r2SCAN+rVV10 gives the reaction O-AlMeCl* + H → O-AlMe* + HCl (ligand's removal by a hydrogen atom; following O-H* + AlMe2Cl → O-AlMeCl* + CH4; the grafted Al is bonded to one O and one OH of the surface) on α-cristobalite SiO2(101) with 4.9 single silanols per nm² (1.63 nm² cell) a TS bond length of the new H-Cl bond of 1.40 Å and a TS bond length of the scissile Al-Cl bond of 2.76 Å.